Calculated properties

* amorphous In-Ga-Zn-O (In:Ga:Zn = 2:1:3), Zn atom (bonded to 4 O; 3.94 Å from the defect) at an O vacancy (charge 0; the missing O was bonded to 2 In and 1 Zn; nearest metals In at 1.7 Å, In at 2.2 Å, Zn at 2.4 Å, In at 3.0 Å and In at 3.1 Å): LAK on r2SCAN geometries (remark: such values missed their lab check; a learned potential made the glass) ⁶⁷Zn NMR quadrupolar coupling parameter C_Q -13.8 MHz
* wurtzite AlN (space group P63mc), Ti on Al's site, charge 0, spin 1/2, about Cs symmetry, nucleus: N with 3 Al at 1.86 to 1.88 Å and 1 Ti at 2.00 Å, 2.0 Å from the atom with the most spin, mean of 2 alike: HSE06 ¹⁴N isotropic hyperfine coupling constant -2.47 MHz, nitrogen-14 anisotropic hyperfine parameter (A∥ − a)/2 1.06 MHz, quadrupolar coupling constant CQ for nitrogen-14 -0.60 MHz, EFG asymmetry (Vxx − Vyy)/Vzz 0.80, net unpaired spin inside the atomic Voronoi polyhedron 0.020 electrons, net s-electron spin within the atom's projector augmented-wave sphere -0.001 electrons
* rutile GeO2, interstitial Pt atom, most stable configuration on the diffusion path: r2SCAN (remark: not checked against measurements) relaxation volume (charge state +2, electron reservoir at the VBM) 24.2 Å³, relaxation volume at charge +2, Fermi level at the bottom of the conduction band 40.7 Å³
* gaseous SnF(hmds), name: (bis(trimethylsilyl)amido)fluorotin: ωB97X-D3(BJ) ZPVE 6.322 eV
* interstitial C near the interface of nitrided SiO2 on the polar faces of 4H-SiC, 5.6 Å into the amorphous SiO2 from interface 2, the C face, (000-1), of 4H-SiC against nitrided SiO2, bonded to 2 O + 1 Si at charge +2, bonded to 1 O + 2 Si at charge -2: HSE06 (remark: one site in one model; its rebonding leaves an atom further out short of a bond; involves a charge that breaks a bond of the interface's own; the defect moves or rebonds away from this site; this method missed its lab check) 29Si isotropic hyperfine interaction at the main spin-bearing atom, charge state -1 -1136.9 MHz
* AuAl2 (space group Fm-3m), W on Au's site: r2SCAN q_Bader(W) -4.34 e, local magnetic moment on W 0 Bohr magnetons, defect relaxation volume 6.4 Å³, minimum W-Al distance 2.59 angstrom
* amorphous oxide of Ga and Zn in the atomic ratio 5:1, Ga atom (bonded to 4 O at 1.85 to 1.95 Å), melt-quench model no. 5, without defects: LAK on r2SCAN geometries (remark: such values missed their lab check; a learned potential made the glass) C_Q(⁷¹Ga) 29.4 MHz
* monoclinic HfO2 (space group #14), Zr-on-Hf substitution complexed with an interstitial N atom, charge -1, on the O site with 3 Hf at 2.04 to 2.14 Å, atom: O with 1 N at 1.51 Å, 2 Hf at 2.10 to 2.30 Å and 1 Zr at 2.19 Å, 1.5 Å from the defect: r2SCAN ground-state partial charge on oxygen from Bader analysis -0.91 e, Δq_Bader(O) relative to the pristine bulk 0.38 e
* HfS2 (P-3m1) with N on 5.56% of the S sites (1.7×10²¹ cm⁻³), bulk layered crystal, periodic array of neutral dopants, at the undoped r2SCAN+rVV10 lattice, no spin-orbit coupling: HSE06 on r2SCAN+rVV10 geometries (remark: this method missed its lab check) c-axis optical mass m*_opt (undoped host, rigid bands, same hole concentration) 0.626 m₀, optical effective mass in the plane normal to c of the pure host with the Fermi level rigidly shifted to give the same hole density 0.964 m₀
* amorphous oxide of In and Zn in the atomic ratio 1:2, Zn atom (bonded to 5 O; 3.94 Å from the defect) at an O vacancy holding two H (charge 0; as two H on metals; the missing O was bonded to 1 In and 3 Zn; nearest metals Zn at 1.9 Å, Zn at 2.0 Å, In at 2.1 Å, Zn at 2.7 Å and Zn at 2.9 Å): HSE06 on r2SCAN geometries (remark: such values missed their lab check; a learned potential made the glass; the sign means little, as η is near 1) ⁶⁷Zn NMR quadrupolar coupling parameter C_Q 8.0 MHz
* zinc-blende SiGe (space group F-43m), Cd on Si's site, an ordered alloy, charge 0, spin 1, about C3v symmetry, nucleus: Si with 4 Ge at 2.40 Å, 5.96 Å from the atom with the most spin, mean of 6 alike: PBEsol on HSE06 geometries (remark: the ground state is unsure; probably depends on the cell's size; the isotropic part lacks core polarization) Si-29 contact hyperfine constant -2.99 MHz, axial component b of the ²⁹Si hyperfine tensor (A∥ = a + 2b) -1.18 MHz
* Al(acac)Cl2 adsorbed on Al-terminated Ni2Al3(10-11), acac: acetylacetonate: rev-vdW-DF2 max. C-O bond length (adsorbate) 1.49 angstrom, max. Al-Cl bond length (adsorbate) 2.51 angstrom
* interstitial O near the interface of amorphous SiO2 on amorphous InGaZnO4 (model 2), 6.3 Å into the amorphous InGaZnO4 from interface 2, bonded to 1 Ga + 1 In + 1 Zn at charge +2, bonded to 1 Ga + 1 In + 1 Zn at charge -2, Fermi level at the VBM of amorphous InGaZnO4, against O2 molecules: HISS (remark: one site in one model; not checked against measurements) defect formation energy in charge state +2 -1.77 eV, defect formation energy in charge state +1 -0.54 eV
* isolated Ir atom dissolved in compacted a-SiO2, Fermi level at the middle of the band gap: HSE06 on r2SCAN geometries (remark: not checked against measurements; the glass is a bond-switching model) ground-state charge state 0.00 e
* amorphous SiBCN with 8% H (modelled as Si28B24N54C8H10), reaction B-N + CH3OH → B-OCH3 + H-N of one molecule with one B-N bond, at one 1.45 Å bond picked for a low transition state, with the attacked B bonded to 3 N, and the leaving N to 1 H and 2 B at angles of 104° and 118° to the bond, at the transition state: r2SCAN+rVV10 (remark: the glass is a bond-switching model; the attacked bond doesn't fully break) imaginary-mode wavenumber with the rest of the host held rigid 410 cm-1, B···N separation of the attacked centre and the leaving atom 1.50 angstrom, internuclear distance r between the attacked boron and the oxygen of the attacking molecule 1.61 angstrom, d(O_molecule–H_transferred) 1.15 angstrom, internuclear distance r from the migrating H to the leaving-group N 2.17 angstrom
* cleavage of Si3H8* into SiH3SiHSiH3* and H* on CoSi(100) with Co/Si termination and 1.9 preadsorbed EtCp per nm², simulation cell of 1.56 nm² in the surface plane: optB88-vdW//rev-vdW-DF2 (remark: the same calculation in rev-vdW-DF2 missed its lab check on clean surfaces' barriers; the barrier may be too high, as the path starts above the reactants' lowest state; the clean surface's cell may differ in width; the clean surface's value is doubtful) transition-state energy relative to that on the clean surface, both referenced to the gas phase 0.76 eV
* bixbyite In2O3 (space group #206), Zn-on-In substitution, In(C2) site, +3 charge state, 2 unpaired electrons, without free-carrier scattering, defect density 1×10^20 cm^-3: r2SCAN + T-matrix and Boltzmann transport (remark: this method missed its lab check on dopants that give free carriers; the defect's scattering is probably a little low; leaves out scattering by the defect's spin or reorientation; rough, as an atom is too loosely held to be harmonic; sensitive to a small gap between the defect's levels) lattice thermal conductivity κL at 200 K 11.1 W/(m·K), lattice thermal conductivity κL at 400 K 6.53 W/(m·K), lattice thermal conductivity κL at 600 K 4.84 W/(m·K)
* amorphous oxide of In and Ga in the atomic ratio 1:2, In atom (bonded to 6 O at 2.10 to 2.39 Å), melt-quench model no. 7, without defects: LAK on r2SCAN geometries (remark: such values missed their lab check, which had only other elements; a learned potential made the glass) ¹¹⁵In quadrupolar coupling constant C_Q 147 MHz
* (111) face of bare gold, ordered monolayer of the sulfonic acid C10H5F17O3S (R-SO3H → RSO3* + ½ H2, R = 1H,1H,2H,2H-perfluorodecyl), surface density 2.75 molecules per nm², 1 in each cell: r2SCAN+rVV10 on rev-vdW-DF2 geometries (remark: this kind of calculation missed its lab check; such changes were mostly too negative; without the herringbone reconstruction) change in work function after coating (Δφ) 0.78 eV
* the reaction CH2CHCHCH2* → CH2CHCCH2* + H* on Rh(211) precovered with 5.6 O per nm², 1.07 nm² cell: harmonic transition-state theory on RPBE//rev-vdW-DF2 (remark: the layer rearranges into a higher form than its reference, and a lower one may exist; the search may have missed a lower arrangement of the layer) log10 of the forward rate constant in s⁻¹ at 200 °C -0.3, log10 of the forward rate constant in s⁻¹ at 300 °C 1.9, log10 of the forward rate constant in s⁻¹ at 400 °C 3.5, log10 of the reverse rate constant in s⁻¹ at 300 °C, per site at unit coverages 9.3
* H3PO4-assisted aqueous Si–N bond hydrolysis at Si(NH2)2-NH in the cyclic silicon nitride cluster model Si(NH2)2NH(SiH2NH)3, 3 additional explicit water molecules, 1 M etchant, associative mechanism: r2SCAN-D4/SMD//B3LYP-D4 (remark: this method missed its lab check) ΔGRC relative to isolated reactants (T = 25 °C) -12.2 kJ/mol, Gibbs free energy of the first transition state (Si-O bond formation) relative to the separated reactants at 25 °C 19.0 kJ/mol, Gibbs free energy of the first intermediate (adduct) relative to the separated reactants at 25 °C -35.1 kJ/mol, Gibbs energy ΔG at 25 °C of transition state 2 (2 hydrogen transfers) referenced to infinitely separated reactants -29.9 kJ/mol, relative Gibbs energy of the adduct INT2 (25 °C, separated reactants as zero) -55.3 kJ/mol, G(TS3, Si-O forming) − G(separated reactants) at 25 °C -8.4 kJ/mol
* amorphous In-Ga-Zn-O (In:Ga:Zn = 1:3:6), In atom (neighbours O at 2.10, 2.13, 2.17 and 2.20 Å; H at 1.87 Å; nearest metal Ga at 3.24 Å; 1.86 Å from the defect) at an O vacancy holding one H (charge +1; as H on metal; the missing O was bonded to 3 In and 1 Zn; nearest metals In at 2.2 Å, In at 2.5 Å, Zn at 2.5 Å, In at 2.5 Å and In at 3.0 Å): LAK on r2SCAN geometries (remark: such values missed their lab check, which had only other elements; a learned potential made the glass) ¹¹⁵In quadrupolar coupling constant C_Q 174 MHz, electric-field-gradient (EFG) asymmetry η 0.79
* SiO2(101) (α-cristobalite, single SiOH: 4.9 nm⁻²), surface O atom (bonded to Si, and to Sb of the adsorbate; 0.4 Å below the adsorbate-free surface's top heavy atom) beside the adsorbed product of the step O-Sb(OEt)2* + Sb(SiMe3)3 → O-Sb(OEt)(Sb(SiMe3)2)* + SiMe3(OEt) (earlier: Sb(OEt)3 binds at O-H and loses OEt as EtOH), coverage 0.61 × 10¹⁴ cm⁻²: HSE06 ΔSCF on r2SCAN+rVV10 geometries (remark: its lab check passed, but had no case like this; the product may have lower forms; less sure, as electrons probably drifted into a level that the hole pulls down) O 1s core ionization energy (relative to the vacuum level of the surface with no adsorbate, calibrated using one experimental peak) 536.65 eV, O 1s core-level shift with respect to the substrate line -1.30 eV
* Nd-substituted anatase TiO2 with 2 Nd on the Ti sublattice and 1 vacancy on the O sublattice per 16 f.u., lowest-energy configuration found, relaxed to zero stress, space group P1, parent anatase axes with a ≤ b, single domain at 0 K and constant strain: PBEsol (remark: the same calculation in r2SCAN+rVV10 missed its lab check; the anatase cell is partly reconstructed; functionals give different space groups; the cell is polar, so this may be a frozen ferroelectric's response) intermediate principal static relative permittivity 42.2, ε_static (largest eigenvalue) 63.1
* the reaction Mo(CH2CHCH2)Cp(CO)2* + H* → Mo(CH2CHCH2)(CO)2* + CpH* on Mo(110) precovered with 11.4 H per nm², 1.75 nm² cell: optB88-vdW//rev-vdW-DF2 (remark: the same calculation in rev-vdW-DF2 missed its lab check on clean surfaces' barriers; an adsorbed state may be short-lived; the barrier may be too high, as the path starts above the reactants' lowest state; only an estimate, as no saddle converged) activation barrier with respect to the separately adsorbed reactants 2.79 eV
* polar orthorhombic (Pca21) HfO2 with Al on 6.25% of the cation sites and Mo on 3.12% of the cation sites, stress-free, one quasi-random Hf29Al2MoO64 cell: PBEsol (remark: not checked against measurements; uncertain, as one strain is very soft) Hill bulk modulus, BH 191 GPa, arithmetic mean of the Voigt and Reuss shear moduli 101 GPa
* gas-phase dissociative ionization e⁻ + AsMe2(OtBu) → AsMe(OtBu)⁺ + CH3 + 2 e⁻: B2GP-PLYP-D3(BJ)//ωB97X-D3(BJ) (remark: not checked against measurements) thermochemical reaction threshold ΔE(0 K) 9.56 eV
* 2H-MoS2, Re-on-Mo substitution complexed with an interstitial H atom, 2H phase, at the experimental lattice parameters, q = 0: r2SCAN (remark: such values missed their lab check, which had only other elements) S 2p EB(defective) − EB(pristine) in the initial-state picture for an atom 0.7 Å from the defect centre 0.19 eV, mean initial-state Mo 3d binding energy shift of 2 atoms at 2.3 Å from the defect centre, relative to the pristine crystal -0.02 eV, S 2p EB(defective) − EB(pristine) in the initial-state picture for an atom 2.8 Å from the defect centre 0.18 eV, mean initial-state S 2p binding energy shift of 2 atoms at 2.9 Å from the defect centre, relative to the pristine crystal 0.12 eV, mean initial-state S 2p binding energy shift of 2 atoms at 3.5 Å from the defect centre, relative to the pristine crystal 0.04 eV, mean initial-state S 2p binding energy shift of 2 atoms at 4.0 Å from the defect centre, relative to the pristine crystal 0.02 eV
* 4H-SiC (space group #186), Cl-on-C substitution complexed with a Ga-on-Si substitution, 4H polytype, charge -1, spin 1/2, on the hexagonal site of C and the hexagonal site of Si, about C1 symmetry, nucleus: Cl with 2 Si at 2.15 to 2.45 Å and 1 Ga at 2.32 Å, part of the defect, 2.45 Å from the atom with the most spin: PBEsol on HSE06 geometries (remark: the isotropic part lacks core polarization; in a test radical the isotropic part was over 25% off the all-electron value) Fermi contact term for ³⁵Cl 10.8 MHz, ³⁵Cl dipolar hyperfine constant T (A∥ = a_iso + 2T) 2.46 MHz
* amorphous oxide of Ga and Zn in the atomic ratio 1:2, O atom (bonded to 1 Ga and 3 Zn at 1.84 to 2.19 Å), melt-quench model no. 5, without defects: r2SCAN with semicore states (remark: such values missed their lab check; a learned potential made the glass) ¹⁷O QCC (C_Q) -2.07 MHz
* gaseous PtOCl2, name: dichlorooxoplatinum: G0W0@ωB97X-D3(BJ)//ωB97X-D3(BJ) (remark: not checked against measurements; a ground state's spin is unsure) binding energy of occupied level 7, counted from the highest, with levels of like energy grouped 12.2 eV, binding energy of occupied level 8, counted from the highest, with levels of like energy grouped 12.2 eV, binding energy of occupied level 9, counted from the highest, with levels of like energy grouped 12.3 eV, binding energy of occupied level 10, counted from the highest, with levels of like energy grouped 12.6 eV, binding energy of occupied level 11, counted from the highest, with levels of like energy grouped 12.8 eV, binding energy of occupied level 12, counted from the highest, with levels of like energy grouped 12.9 eV
* reaction TiCl4(g) + 4 Si2H6(g) → TiSi2(s) + 2 SiCl2(g) + 4 H2(g) + 4 SiH4(g): RPBE//rev-vdW-DF2 (remark: this method missed its lab check, putting depositions too far uphill) reaction energy (electronic) 2.46 eV, Gibbs reaction energy at 200 °C, all gases at 1 bar each -0.45 eV, Gibbs reaction energy at 300 °C, all gases at 1 bar each -0.99 eV, Gibbs reaction energy at 400 °C, all gases at 1 bar each -1.53 eV